First-principles data

Sn2CaAs (P4/mmm) | hybrid DFT (HSE06) | heat of formation -0.35 eV per atom
Bi2ScS4Br (C2/m) | PET-MAD-S 1.6 (machine-learned potential) | heat of formation -1.11 eV per atom
ordered Hg0.5Zn0.5Te (P3m1) | DFT-PBEsol | heat of formation -0.24 eV per atom
AuS2Br (C2221) | rev-vdW-DF2 | heat of formation -0.21 eV per atom
CdGa2SiO6 (P-3m1) | DFT (r2SCAN) (remark: doubtful: it includes the strain energy of another functional's geometry) | heat of formation -1.83 eV per atom
AgKTe (P-62m) | DFT-PBEsol | heat of formation -0.54 eV per atom
ZrBa6O8 (Fm-3m) | DFT (r2SCAN) | heat of formation -2.99 eV per atom
Zn2La3 (Immm) | PET-OMat-S (machine-learned potential) | heat of formation -0.20 eV per atom